Computed values

delta′-dititanium nitride [No. 141], vanadium replacing Ti, 25% V
functional: LDA
D(E) averaged from about 0.4 eV below to about 0.4 eV above EF: 0.577 states/eV per atom

orthorhombic CuSrO2 [No. 63], Rb replacing Sr (RbSr), 1 in 8
functional: optB88-vdW
D(E) averaged from about 0.4 eV below to about 0.4 eV above EF: 0.164 states/eV per atom

monoclinic Al4Ca5 [No. 12], neutral Al vacancy (VAl) (next to 1 Al), 36-atom cell
functional: HSE06
D(E) averaged from about 0.4 eV below to about 0.4 eV above EF: 0.530 states/eV per atom

6R-tantalum disulfide, Te replacing Ta (TeTa) (site 2 of 2), 1 in 8
functional: HSE06
D(E) averaged from about 0.4 eV below to about 0.4 eV above EF: 0.330 states/eV per atom

VMn2As [Fm-3m]
functional: WC
D(E) averaged from about 0.4 eV below to about 0.4 eV above EF: 0.544 states/eV per atom

orthorhombic Hg3Pd6Mg3LaSr2 [No. 22]
functional: PBEsol
D(E) averaged from about 0.4 eV below to about 0.4 eV above EF: 0.424 states/eV per atom
formation energy referenced to the I-4m2 phases of SrMgPd2Hg and LaMgPd2Hg: 4.632 meV/atom

monoclinic ZnHf4N2 [No. 11], neutral Hf vacancy (VHf) (3-fold site), 28-atom cell
functional: HSE06
D(E) averaged from about 0.4 eV below to about 0.4 eV above EF: 0.303 states/eV per atom

trigonal TaHf2C2N [No. 156]
functional: HSE06
D(E) averaged from about 0.4 eV below to about 0.4 eV above EF: 0.224 states/eV per atom